DFT results

- H₃PO₄-mediated Si–N bond breaking with H₃O⁺ participation in the Si(NH₂)F₂-N(SiH₃)₂ cluster model of SiN_x in aqueous media, 3 further explicit waters, etchant at 1 mol/L, its parts already together, associative path: r2SCAN-D4/SMD//B3LYP-D4 (remark: this method missed its lab check) free energy ΔG of the fourth reaction intermediate referenced to infinitely separated reactants (adduct, 25 °C) -54.5 kJ/mol, Gibbs free energy of the fifth transition state (Si–N bond cleavage) relative to the separated reactants at 25 °C -23.5 kJ/mol, ΔG_PC relative to isolated reactants (T = 25 °C) -60.4 kJ/mol